DFT results

When an O atom (neighbours Zn at 1.88 Å (which has 4 O), Zn at 1.90 Å (4 O), In at 2.00 Å (5 O)) in a-InGaZnO4 (pristine, quenched model 7, 1 eV broadening, energies calibrated against the measured ZnO peak) is calculated with LAK with a full core hole on r²SCAN geometries (remark: such values missed their lab check; a learned potential made the glass), the onset of the O K-edge absorption (where the cross-section reaches 0.25 Mb) is 531.54 eV, the centroid of the O K-edge absorption (over 528 to 548 eV) is 538.66 eV, the peak energy of the O K-edge absorption (1st of 3 peaks) is 536.0 eV, the peak energy of the O K-edge absorption (2nd of 3 peaks) is 539.1 eV and the peak energy of the O K-edge absorption (3rd of 3 peaks) is 547.0 eV.